Computed values

hexagonal GaY4N3 (P63/mmc) by DFT-r2SCAN → ratio of the second-largest to the largest principal plasma energy 1, flat-surface solar absorptance 57 %, visible light transmittance of a film 10 nm thick 57 %, plasmonic quality factor −ε_1/ε_2 at 633 nm 0.00, R at 633 nm 35 %, difference in reflectivity between polarization directions at a wavelength of 633 nm 13 points
PrSbTe (P4/nmm) by DFT-r2SCAN → ratio of the second-largest to the largest principal plasma energy 1, flat-surface solar absorptance 52 %, visible light transmittance of a film 200 nm thick 1 %, plasmonic quality factor −ε_1/ε_2 at 555 nm 0.00, R at 555 nm 27 %, difference in reflectivity between polarization directions at a wavelength of 555 nm 10 points
rhombohedral In6LiNa12 (R-3) by r2SCAN+rVV10 → ratio of the second-largest to the largest principal plasma energy 0.89, flat-surface solar absorptance 37 %, visible light transmittance of a film 10 nm thick 30 %, plasmonic quality factor −ε_1/ε_2 at 1064 nm 0.11, R at 1064 nm 62 %, difference in reflectivity between polarization directions at a wavelength of 1064 nm 3 points
Pt7Cu5 (Pmm2) by DFT-r2SCAN → ratio of the second-largest to the largest principal plasma energy 0.78, flat-surface solar absorptance 26 %, visible light transmittance of a film 10 nm thick 24 %, plasmonic quality factor −ε_1/ε_2 at 633 nm 0.86, R at 633 nm 72 %, difference in reflectivity between polarization directions at a wavelength of 633 nm 5 points
tetragonal Ga3CdBa (I-4m2) by DFT-r2SCAN → ratio of the second-largest to the largest principal plasma energy 1, flat-surface solar absorptance 41 %, visible light transmittance of a film 10 nm thick 18 %, plasmonic quality factor −ε_1/ε_2 at 633 nm 0.00, R at 633 nm 58 %, difference in reflectivity between polarization directions at a wavelength of 633 nm 3 points
tetragonal Ga6Co5Mn (P4/mmm) by DFT-r2SCAN → ratio of the second-largest to the largest principal plasma energy 1, flat-surface solar absorptance 48 %, visible light transmittance of a film 200 nm thick 0.00 %, plasmonic quality factor −ε_1/ε_2 at 555 nm 0.00, R at 555 nm 47 %, difference in reflectivity between polarization directions at a wavelength of 555 nm 2 points
orthorhombic Zn3Cu7Li2 (Fmmm) by DFT-r2SCAN → ratio of the second-largest to the largest principal plasma energy 0.94, flat-surface solar absorptance 16 %, visible light transmittance of a film 10 nm thick 50 %, plasmonic quality factor −ε_1/ε_2 at 633 nm 4.43, R at 633 nm 90 %, difference in reflectivity between polarization directions at a wavelength of 633 nm 3 points
trigonal Zn2IrSc3 (P-3m1) by DFT-r2SCAN → ratio of the second-largest to the largest principal plasma energy 0.94, flat-surface solar absorptance 46 %, visible light transmittance of a film 10 nm thick 34 %, plasmonic quality factor −ε_1/ε_2 at 633 nm 0.21, R at 633 nm 55 %, difference in reflectivity between polarization directions at a wavelength of 633 nm 4 points
monoclinic ZrSc3O (Cm) by DFT-r2SCAN → ratio of the second-largest to the largest principal plasma energy 0.88, flat-surface solar absorptance 47 %, visible light transmittance of a film 10 nm thick 28 %, plasmonic quality factor −ε_1/ε_2 at 633 nm 0.00, R at 633 nm 50 %, difference in reflectivity between polarization directions at a wavelength of 633 nm 7 points
tetragonal Y2La2O (P4/mmm) by r2SCAN+rVV10 → ratio of the second-largest to the largest principal plasma energy 1, flat-surface solar absorptance 36 %, visible light transmittance of a film 200 nm thick 0.00 %, plasmonic quality factor −ε_1/ε_2 at 555 nm 0.62, R at 555 nm 63 %, difference in reflectivity between polarization directions at a wavelength of 555 nm 2 points
TaCo3Ga2 (P-3m1) by DFT-r2SCAN → ratio of the second-largest to the largest principal plasma energy 0.87, flat-surface solar absorptance 49 %, visible light transmittance of a film 200 nm thick 0.00 %, plasmonic quality factor −ε_1/ε_2 at 555 nm 0.00, R at 555 nm 48 %, difference in reflectivity between polarization directions at a wavelength of 555 nm 1 points
tetragonal MoTa2 (I4/mmm) by r2SCAN+rVV10 → ratio of the second-largest to the largest principal plasma energy 1, flat-surface solar absorptance 36 %, visible light transmittance of a film 10 nm thick 21 %, plasmonic quality factor −ε_1/ε_2 at 633 nm 0.00, R at 633 nm 55 %, difference in reflectivity between polarization directions at a wavelength of 633 nm 1 points
Nb2RuB2 (P4/mnc) by DFT-r2SCAN → ratio of the second-largest to the largest principal plasma energy 1, flat-surface solar absorptance 42 %, visible light transmittance of a film 10 nm thick 19 %, plasmonic quality factor −ε_1/ε_2 at 633 nm 0.00, R at 633 nm 54 %, difference in reflectivity between polarization directions at a wavelength of 633 nm 6 points
hexagonal Zn3Ni2Zr (P6/mmm) by r2SCAN+rVV10 → ratio of the second-largest to the largest principal plasma energy 0.64, flat-surface solar absorptance 39 %, visible light transmittance of a film 10 nm thick 26 %, plasmonic quality factor −ε_1/ε_2 at 633 nm 0.19, R at 633 nm 55 %, difference in reflectivity between polarization directions at a wavelength of 633 nm 5 points
CsCl-type YSb (Pm-3m) by DFT-r2SCAN → ratio of the second-largest to the largest principal plasma energy 1, flat-surface solar absorptance 50 %, visible light transmittance of a film 10 nm thick 35 %, plasmonic quality factor −ε_1/ε_2 at 633 nm 0.00, R at 633 nm 35 %, difference in reflectivity between polarization directions at a wavelength of 633 nm 0 points
triclinic La10C4I15 (P-1) by r2SCAN+rVV10 → ratio of the second-largest to the largest principal plasma energy 0.26, flat-surface solar absorptance 77 %, visible light transmittance of a film 10 nm thick 59 %, plasmonic quality factor −ε_1/ε_2 at 633 nm 0.00, R at 633 nm 24 %, difference in reflectivity between polarization directions at a wavelength of 633 nm 15 points